clean InAs (110), reaction Si (adatom) + In (top layer) → Si (top layer) + In (adatom) (incorporation of an adatom), 1.57 nm² cell by r2SCAN+rVV10 => average Si adatom–substrate bond length 2.56 Å, mean Si-host bond distance (Si in the surface layer) 2.51 Å